First-principles data

- Ge(100)-(2×1) + 1 Cl per dimer atom + 3.1 O/nm², 1.28 nm² slab cell: r2SCAN+rVV10 (remark: a rebuilt layer, which a real surface needn't reach) ⟨q_Bader⟩, added O, CN_Ge = 2 -1.26 e, ⟨d(O–Ge)⟩ for added O bonded to 2 Ge 1.776 angstrom
- initially clean Au(111) after adsorption of 6.9 O atoms per nm², 0.87 nm² slab cell: r2SCAN+rVV10 (remark: a rebuilt layer, which a real surface needn't reach) ⟨q_Bader⟩, added O, CN_Au = 3 -0.82 e, ⟨d(O–Au)⟩ for added O bonded to 3 Au 2.064 angstrom
- initially bare Pd(100), after adsorbing 9.9 Cl per nm², 1.21 nm² cell: r2SCAN+rVV10 (remark: its electronic state is in doubt; r2SCAN+rVV10's magnetism here may be an artefact) ⟨q_Bader⟩, added Cl, CN_Pd = 2 -0.37 e, ⟨d(Cl–Pd)⟩ for added Cl bonded to 2 Pd 2.392 angstrom
- F-substituted hexagonal La2O3(0001), initially bare, with 7.5 O per nm² each swapped for 2 F, 1.20 nm² slab cell: r2SCAN+rVV10 (remark: a rebuilt layer, which a real surface needn't reach) mean atoms-in-molecules (AIM) charge on added F attached to 4 La and sitting more than 0.6 Å below the highest of them -0.83 e, avg. F-La bond length (added F bonded to 4 La, ≥1 of them over 0.6 Å above it) 2.484 angstrom
- GaN(10-10) with one NH2 on each top Ga and one H on each top N, after adsorption of 2.0 HF per nm², 0.99 nm² slab cell: r2SCAN+rVV10 ⟨q_Bader⟩, added F, CN_Ga = 1 -0.78 e, ⟨d(F–Ga)⟩ for added F bonded to 1 Ga 1.809 angstrom